| Compound | Space group | System | Theory | Result | expt. |
|---|---|---|---|---|---|
| AuGeSm | No. 186 | - | r2SCAN | mass density 10.61 g/cm3; ΔE vs. competing phases -106 meV atom⁻¹; density of states at the Fermi level 0.21 per eV per atom | - |
| SrPd5Sn3 | Pnma | - | PBEsol | mass density 9.27 g/cm3; ΔE vs. competing phases -1 meV atom⁻¹; density of states at the Fermi level 0.45 per eV per atom | - |
| CoPt3O6 | Cmmm | - | r2SCAN+U | mass density 11.00 g/cm3; ΔE vs. competing phases -35 meV atom⁻¹ | - |
| Mn6AlGe | P4/mmm | no spin | r2SCAN | mass density 8.02 g/cm3; atomization energy per atom 3.03 eV/atom; density of states at the Fermi level 1.549 per eV per atom | - |
| Ag2Al3Ba | No. 191 | - | r2SCAN | mass density 5.57 g/cm3; ΔE vs. competing phases 32 meV atom⁻¹; density of states at the Fermi level 0.32 per eV per atom | - |
| Ba3Ge2Zn | No. 14 | - | r2SCAN+rVV10 | mass density 4.61 g/cm3; ΔE vs. competing phases 60 meV atom⁻¹; atomization energy per atom 3.32 eV/atom | - |
| Cu8Ge | No. 139 | - | r2SCAN | mass density 9.06 g/cm3; ΔE vs. competing phases 10 meV atom⁻¹; atomization energy per atom 3.88 eV/atom; density of states at the Fermi level 0.28 per eV per atom | - |
| LaPd5Sn3 | No. 63 | - | r2SCAN | mass density 9.05 g/cm3; ΔE vs. competing phases 84 meV atom⁻¹; atomization energy per atom 4.44 eV/atom; density of states at the Fermi level 0.45 per eV per atom | - |
| tetragonal lead titanium oxide | - | - | r2SCAN | mass density 7.60 g/cm3; ΔE vs. competing phases -28 meV atom⁻¹; atomization energy per atom 5.73 eV/atom | density 7.9 g/cm³ (single crystal) |
| barium fluoride | No. 194 | - | r2SCAN | mass density 5.78 g/cm3; ΔE vs. competing phases 95 meV atom⁻¹; atomization energy per atom 5.33 eV/atom | BaF2 (Fm-3m): density 4.89 g/cm³ (printed as specific gravity), cohesive energy 5.31 eV per atom (heats of formation) |
| AuZn4Zr | No. 119 | - | r2SCAN | mass density 9.58 g/cm3; ΔE vs. competing phases 160 meV atom⁻¹; atomization energy per atom 2.66 eV/atom; density of states at the Fermi level 0.30 per eV per atom | - |
| Cu2LaMg | No. 194 | - | r2SCAN | mass density 5.78 g/cm3; ΔE vs. competing phases 29 meV atom⁻¹; atomization energy per atom 3.51 eV/atom; density of states at the Fermi level 0.74 per eV per atom | - |